Simulation summary

## threefold-coordinated Si atom (O_3≡Si•) near the interface of SiO₂ on Si(001) (model 3), 3.6 Å into the amorphous SiO2 from interface 2, total charge 0, reaction: Si-H + H′2 → Si-H′ + HH′
HISS + transition-state theory with a kT/h prefactor results
remark: one path at one site in one model; the same calculation in HSE06 missed its lab check
base-10 logarithm of the zero-point-corrected forward rate in s⁻¹ at 125 °C: -18.8
base-10 logarithm of the zero-point-corrected forward rate in s⁻¹ at 400 °C: -5.6
log10 of the ZPE-corrected reverse rate constant in s⁻¹ at 125 °C: -23.9
log10 of the ZPE-corrected reverse rate constant in s⁻¹ at 400 °C: -8.6

## underdense amorphous InGaZnO₄ of density 4.75 g/cm³, O atom (bonded to 1 In, 1 Ga and 1 Zn; 3.03 Å from the defect) at interstitial H (charge -1; as H on metal; nearest metals Ga at 1.6 Å, In at 2.6 Å, Zn at 2.7 Å, In at 3.4 Å and Ga at 3.6 Å)
LAK on r2SCAN geometries results
remark: such values missed their lab check; a learned potential made the glass; usually not the lowest form at this charge
¹⁷O NMR quadrupolar coupling parameter C_Q: 4.58 MHz

## molybdenum silicide (MoSi₂) (I4/mmm, no. 139), Cr-on-Si substitution (CrSi)
r²SCAN results
remark: not checked against measurements
defect formation energy relative to the lowest-energy Cr site at the Mo-rich limit where a native defect becomes spontaneous: 0.00 eV
defect formation energy relative to the lowest-energy Cr site at the Si-rich limit where a native defect becomes spontaneous: 6.62 eV
ΔEf relative to the most stable Cr site (midpoint chemical potentials): 2.20 eV

## reactant complex of the gas-phase oxidative addition Ir(MeCp) + NH3 → IrH(MeCp)(NH2), triplet
ωB97X-D3(BJ) results
r_N–H (bond cleaved in the reaction): 1.02 Å
bond order (Mayer) of the N–H bond broken on going from reactants to products: 0.97
Ir–N distance (bond formed in the reaction): 2.14 Å
Mayer bond index of the Ir-N bond that the reaction creates: 0.52
Ir–H distance (bond formed in the reaction): 2.67 Å
Mayer bond index of the Ir-H bond that the reaction creates: 0.00

## amorphous mixed oxide of indium, gallium and zinc in the atomic proportions 1:2:1, Zn atom (bonded to 4 O; 2.46 Å from the defect) at interstitial H (charge +1; as a hydroxyl; nearest metals Zn at 2.5 Å, Zn at 2.5 Å, Zn at 2.5 Å, Ga at 3.2 Å and Ga at 3.2 Å)
r²SCAN results
remark: such values missed their lab check; a learned potential made the glass
electric quadrupole interaction constant C_Q(⁶⁷Zn): -24.4 MHz
η (EFG): 0.81

## the gas-phase ligand exchange Ru(CH3)Cp(CO)2 + AlH3 → RuHCp(CO)2 + AlH2(CH3)
PBE0-D3(BJ)//ωB97X-D3(BJ) results
remark: not checked against measurements
ΔH of reaction at 298 K: -74.1 kJ/mol

## Pca2₁ Hf₀.₅Zr₀.₅O₂ with 6.25% Ga on cation sites, compensated by vacancies on 1.56% of O sites, clamped to the polar phase's (111) plane at +3% biaxial strain, in its own lowest orientation, one quasi-random Hf15Zr15Ga2O63 cell
r2SCAN+rVV10 results
remark: the best-oriented polar phase is strongly distorted
ECN of Ga: 5.1
average bond distance of Ga to its bonded neighbors: 1.976 Å
ECN of Hf: 6.4
average bond distance of Hf to its bonded neighbors: 2.134 Å
ECN of Zr: 6.3
average bond distance of Zr to its bonded neighbors: 2.140 Å

## pair of neutral Fe and Se atoms in vacuum, lowest electronic state found, head-on collision, by centre-of-mass energy
scalar-relativistic PBE0 results
remark: not checked against measurements
r_min(E = 1 eV): 1.670 Å
r_min(E = 3 eV): 1.601 Å
r_min(E = 10 eV): 1.454 Å
r_min(E = 30 eV): 1.254 Å
r_min(E = 100 eV): 1.005 Å
r_min(E = 300 eV): 0.787 Å

## wurtzite AlN doped with 16.7% Cr on the cation sites, stress-free, one quasi-random Al40Cr8N48 cell, single domain
r2SCAN+rVV10 results
remark: this method missed its lab check; the gap is narrow, which makes responses unsure
thin-film piezoelectric coefficient d33,f along c, substrate-clamped: 5.76 pm/V

## reaction 3/2 RuSi(s) + SiH3Cl(g) → 3/4 Ru2Si3(s) + 1/4 SiCl4(g) + 3/2 H2(g)
optB88-vdW//rev-vdW-DF2 results
remark: not checked against measurements
electronic contribution to the reaction energy: -0.64 eV
reaction free energy at 200 °C with each gas at 1 bar: -0.95 eV
reaction free energy at 300 °C with each gas at 1 bar: -1.00 eV
reaction free energy at 400 °C with each gas at 1 bar: -1.06 eV

## bare NiAl(110) following hydrogen adsorption, 13.0 × 10¹⁴ cm⁻² H added, reaction 1/2 H2(g) → H(surface), 0.92 nm² cell
r2SCAN+rVV10 results
remark: this method missed its lab check
coverage-averaged reaction energy, 0 → this coverage: -0.28 eV
mean reaction energy between 8.7 nm⁻² and this coverage: -0.09 eV

## borosilicate glass with four B to 15 Si (modelled as Si30B8O72), reaction B-O + NH3 → B-NH2 + H-O of one molecule with one B-O bond, at one 1.37 Å bond picked for a low product, with the attacked B bonded to 3 O, and the leaving O to 2 B at an angle of 130° to the bond
r2SCAN+rVV10 results
remark: this method missed its lab check on reaction energies; the glass is a bond-switching model
ΔrE relative to the infinitely separated molecule and glass, negative if exoergic: -0.67 eV

## amorphous SiO₂ surface with an OH density of 4.1 nm⁻², reaction O-H* + Ti(NMe2)4 → O-Ti(NMe2)3* + HNMe2 (Ti(NMe2)4 = tetrakis(dimethylamido)titanium) at a full inhibitor layer of acetic acid (bound by AcOH + OH* → C2H3O2* + H2O; 3.4 per nm²), less one molecule per cell,, 1.45 nm² cell
rev-vdW-DF2//r2SCAN+rVV10 results
remark: not checked against measurements; from a constrained structure, not a true saddle; one patch of a glass that a learned potential made; the slab has a lower form
transition-state energy relative to the separated reactants: -0.73 eV
activation barrier from the adsorbed state: -0.02 eV
transition-state energy difference between the inhibited and uninhibited surfaces (inhibited − uninhibited, each at its best site): 0.47 eV

## gas-phase negative ion formation via e⁻ + MoSCl₃ → MoSCl₂⁻ + Cl
B2GP-PLYP-D3(BJ)//ωB97X-D3(BJ) results
remark: not checked against measurements
thermodynamic energy threshold E_thr at 0 K: 1.24 eV

## bixbyite In₂O₃, interstitial Ti atom (Tiᵢ)
HSE06 results
remark: a lower state may be missing; this method missed its lab check on levels
ZPL energy for hole capture by the +3 charge state: 2.06 eV
dFC (hole capture, initial charge state +3): 1.25 eV
mean phonon energy Eph for capture of a hole by the +3 charge state: 61 meV
lower-bound estimate of the Huang–Rhys parameter S for hole trapping in charge state +3: 20.4
ΔEb (classical, nonradiative hole capture, q = +3): 0.13 eV
luminescence band maximum for radiative capture of a hole by the defect with charge +3: 0.81 eV

## halite-structured GaN with a cation-site Mg occupancy of 6.25% and compensating nitrogen vacancies making up 2.08% of the N sublattice, stress-free, one quasi-random Ga45Mg3N47 cell
r2SCAN+rVV10 results
ECN of Ga: 5.8
average bond distance of Ga to its bonded neighbors: 2.098 Å
ECN of Mg: 5.9
average bond distance of Mg to its bonded neighbors: 2.188 Å
ECN of N: 5.9
average bond distance of N to its bonded neighbors: 2.103 Å